Computed values

DFT-HSE06 gives Mn on Si's site in β-Si3N4 (P63/m) (charge 0, spin 3/2, about Cs symmetry, nucleus: Mn with 4 N at 1.80 to 1.85 Å, part of the defect and with the most spin) (remark: transition-metal guests' couplings missed their lab check; the orbital term is left out, and may be large) an isotropic part of the manganese-55 hyperfine interaction of -92.1 MHz and an A$_{aniso}$(⁵⁵Mn) (A∥ = A$_{iso}$ + 2A_aniso) of -34.2 MHz.

r2SCAN on HSE06 geometries gives Mn at a substitutional site (Mn$_{\mathrm{Si}}$) in Si-I (charge -1, spin 2, about Cs symmetry, nucleus: Mn with 4 Si at 2.43 to 2.47 Å, part of the defect and with the most spin) (remark: transition-metal guests' couplings missed their lab check; may be spin-contaminated; the orbital term is left out, and may be large) an isotropic part of the manganese-55 hyperfine interaction of 11.7 MHz and an A$_{aniso}$(⁵⁵Mn) (A∥ = A$_{iso}$ + 2A_aniso) of -9.87 MHz.

r2SCAN on HSE06 geometries gives Mn on Si's site in 4H-SiC (P63mc) (4H polytype, charge 0, spin 3/2, on the hexagonal site of Si, about C3v symmetry, nucleus: Mn with 4 C at 1.96 to 2.00 Å, part of the defect and with the most spin) (remark: transition-metal guests' couplings missed their lab check; may be spin-contaminated; the orbital term is left out, and may be large) an isotropic part of the manganese-55 hyperfine interaction of -33.4 MHz and an A$_{aniso}$(⁵⁵Mn) (A∥ = A$_{iso}$ + 2A_aniso) of 29.6 MHz.

DD-PBE0 on HSE06 geometries predicts that Mn on In's site in bixbyite In2O3 (Ia-3) (charge +1, spin 3/2, on the In site with 6 O at a mean 2.18 Å, about S6 symmetry, nucleus: Mn with 6 O at 1.96 Å, part of the defect and with the most spin) (remark: transition-metal guests' couplings missed their lab check; the orbital term is left out, and may be large) has an isotropic part of the manganese-55 hyperfine interaction of -122 MHz and an A$_{aniso}$(⁵⁵Mn) (A∥ = A$_{iso}$ + 2A_aniso) of 6.69 MHz.